Q: What does SevenNet-0 (machine-learned potential) give for SnAl2PbO6 [No. 155]?
A: The ΔH_f is -2.00 eV per atom.

Task: estimate the optB88-vdW result for PbCdPCl [No. 156] (remark: doubtful: it includes the strain energy of another functional's geometry).
Answer: ΔH_f -0.24 eV per atom

Task: estimate the GGA-PBEsol result for Sn2NiPtZr2 [No. 160].
Answer: ΔH_f -0.90 eV per atom

Q: What does GGA-PBE give for ScAlO3 [R3c]?
A: The ΔH_f is -3.21 eV per atom.